## Sn15Zn16CuSb16As16 (space group P1)
r2SCAN+rVV10 results
magnetic moment: 0.00 μB per atom

## Er2Ba3O5I2 (space group I4/mmm)
r²SCAN results
remark: 4f moments left out
magnetic moment: 0.00 μB per atom

## Ag16Be7NiGe8S32 (space group C2)
r2SCANh results
remark: the magnetic order is undecided
magnetic moment: 0.03 μB per atom

## perovskite BiSrO3
r2SCANh results
magnetic moment: 0.00 μB per atom

## rock salt yttrium(III) nitride
r2SCAN+rVV10 results
magnetic moment: 0.00 μB per atom

## Fe2TiO5 (iron(III) titanate) (space group Cmcm)
HSE06 results
magnetic moment: 0.00 μB per atom

## Na-Cu-Zn-Ga compound NaCuZnGa3 (space group C2/m)
r²SCAN results
magnetic moment: 0.00 μB per atom

## Pr2C2Te (space group C2/c)
HSE06 results
remark: 4f moments left out
magnetic moment: 0.00 μB per atom

## MnSc7In8Se16 (manganese scandium indium selenide) (space group C2/m)
HSEsol results
magnetic moment: 0.15 μB per atom

## Y2RhGa (space group Fm-3m)
r2SCAN+rVV10 results
magnetic moment: 0.00 μB per atom

## Ta6MoFe (space group I4/mmm)
r²SCAN results
magnetic moment: 0.00 μB per atom

## PbOs2O6 (lead osmium oxide) (space group P-31m)
r²SCAN results
magnetic moment: 0.00 μB per atom

## In8TiSi7O28 (space group Cm)
r2SCANh results
magnetic moment: 0.00 μB per atom

## Sc4As3S (space group R-3m)
r2SCAN+rVV10 results
magnetic moment: 0.00 μB per atom

## Zn2SiO4 (space group R-3)
r2SCANh results
magnetic moment: 0.00 μB per atom

## Ag16Hg7Ge8NbS32 (space group P1)
r²SCAN results
remark: the magnetic order is undecided
magnetic moment: 0.02 μB per atom

## Ba-Ca-Bi compound BaCaBi3 (space group Pnna)
r2SCAN+rVV10 results
magnetic moment: 0.00 μB per atom

## Y16BC7S8 (space group P-1)
HSE06 results
remark: the magnetic order is undecided
magnetic moment: 0.00 μB per atom

## HgIn2O4 (mercury indium oxide) (space group Fd-3m)
r²SCAN results
magnetic moment: 0.00 μB per atom

## V-Mn-Ga compound V5Mn6Ga (space group Immm)
r²SCAN results
magnetic moment: 0.37 μB per atom

## ZrBr (zirconium(I) bromide) (space group R-3m)
r2SCAN+D4 results
magnetic moment: 0.00 μB per atom

## Zn4O9As2 (space group P2_1/c)
r2SCAN+rVV10 results
magnetic moment: 0.00 μB per atom

## Ca-Ag-In compound Ca4Ag3In (space group R-3m)
LDA results
magnetic moment: 0.00 μB per atom

## Ga27As26N (space group P1)
HSE06 results
magnetic moment: 0.00 μB per atom